Computed values

[GFN1-xTB (tight binding)] Pd in Fm-3m, +1.6% biaxial strain in the (110) plane: total energy per atom referenced to zero strain = 1.639 meV/atom, ⟨σ∥⟩ (tension positive) = 1.546 GPa
[SevenNet-l3i5 (machine-learned potential)] Pd3 Pt1 Sc2 in R-3m: Voigt–Reuss–Hill shear modulus = 36.94 GPa, isotropic Young's modulus in the Voigt–Reuss–Hill (VRH) scheme = 102.6 GPa, elastic stiffness coefficient c11 = 214.9 GPa, elastic stiffness coefficient c12 = 140.0 GPa, elastic stiffness coefficient c13 = 115.4 GPa, elastic stiffness coefficient c33 = 220.4 GPa